Computed values

LiAgTe in Pnma by r²SCAN+rVV10 → density 6.05 g/cm³, energy above competing phases 32 meV/atom, cohesive energy 3.03 eV/atom
beta-SbO2 in C2/c by r²SCAN+rVV10 → energy of formation -1.57 eV/atom; vs experiment: Sb2O4 (cervantite, Pna21): formation enthalpy = -907.5 kJ/mol (298.15 K)
CdInGaTe4 in I-4 by r²SCAN+rVV10 with independent particles and r²SCAN+rVV10's gap → electronic permittivity by independent particles 8.93, spread of the onset of absorption between polarisations 0.22 eV
GaSe (gallium selenide) in Pnnm by HSE06 → calculated band gap 1.85 eV; vs experiment: GaSe (phase not stated): band gap = 2.02 eV
IrAlSi in F-43m, wavelength: 633, thickness: 10 by PBEsol → yellowness b* 0.00, chroma C* 21, share of sunlight that a flat surface absorbs 31 %, transmittance of daylight through a film 10 nm thick 51 %, width of the hyperbolic range of photon energy 0.00 eV, contrast of the reflectance between polarisations at 633 nm 0 points
LuGaSiO5 in Pbam by r2SCAN → mean electron mass 0.51 m_e
Sr2SnSe3 in Imm2 by r²SCAN+rVV10 → volume 29.7 Å³/atom
LaGaH6 in R-3 by r²SCANh → net moment 0.00 μB/atom
ordered LiI0.5Br0.5 in P4mm by r²SCAN+D4 → volume 27.1 Å³/atom
Zr2Ni2InSb in P-4m2 by r²SCAN+rVV10 → density 7.88 g/cm³, energy above competing phases -107 meV/atom, cohesive energy 5.25 eV/atom
Ca2PdSiI in R3m by r2SCAN → density 4.29 g/cm³, energy above competing phases -30 meV/atom, cohesive energy 3.98 eV/atom, states at Fermi level 0.36 per eV per atom
rock-salt LaP in Fm-3m by r²SCAN+rVV10 → net moment 0.00 μB/atom
La2PBr2 in P-3m1 by optB86b-vdW → net moment 0.00 μB/atom
Na5TaO5 in C2/c by r2SCAN → volume 13.9 Å³/atom
Li5NdB16O28 in P1, compare: mixture by PBEsol against the same mixture → energy in PBEsol above the mixture of its competing phases 35 meV per atom
kyawthuite (bismuth antimonate) by HSE06 → energy of formation -1.34 eV/atom